Simulation summary

Hg3BeS4 in I-42m | r²SCAN+rVV10 | net spin moment: 0.00 μB per atom
W2Al in P42/mnm | r²SCAN | net spin moment: 0.00 μB per atom